DFT results

Compound; Case; Functional; Remark; Result
regular network Zn-O bond near the interface of a-InGaZn4O7 with an a-HfO2 overlayer; 0.2 Å into the amorphous HfO2 from interface 1, total charge 0, reaction: among the atoms of Zn-O + HF, a step that breaks Zn-O, Zn-O, Hf-O, Hf-F, Hf-O, Hf-O, Hf-F, Hf-O and O-H and forms Ga-O, Hf-O, Hf-O, Hf-O, Hf-F, Hf-F and O-H; r2SCAN+rVV10; "one path at one site in one model; a more direct path may be much lower; not checked against measurements"; energy of the transition state with respect to the neutral site plus free HF 0.20 eV
O vacancy near the interface of monoclinic-phase HfO2(001) on an amorphous SiO2 layer; 2.2 Å into the amorphous SiO2 from interface 1, total charge 0, reaction: among the atoms of Si-Si + HF, a step that breaks Hf-F, O-Si, Si-F, Si-O and Si-H and forms Si-H and Si-F; HSE06 hybrid DFT; "one path at one site in one model; a more direct path may be much lower; not checked against measurements"; energy of the transition state with respect to the neutral site plus free HF -1.07 eV
regular network Zn-O bond near the interface of a-InGaZnO4 with an a-HfO2 overlayer; 0.4 Å into the amorphous HfO2 from interface 1, total charge 0, reaction: among the atoms of Zn-O + HF, a step that breaks Ga-O, Ga-O, Zn-O, Zn-O, O-H, Hf-O and Hf-O and forms Zn-O, O-H and Hf-O; r2SCAN meta-GGA; "one path at one site in one model; a more direct path may be much lower; more than one step, with one saddle converged; not checked against measurements"; energy of the transition state with respect to the neutral site plus free HF 0.60 eV
oxygen vacancy near the Si4O5N2/Si(001) interface; 0.3 Å into the amorphous Si4O5N2 from interface 1, total charge 0, reaction: Si-Si + HF → Si-F + H-Si; HISS; "one path at one site in one model; not checked against measurements"; "energy of the transition state with respect to the neutral site plus free HF 1.43 eV; final-state energy, EFS, with the bare neutral site and HF in the gas phase as the energy zero -1.66 eV"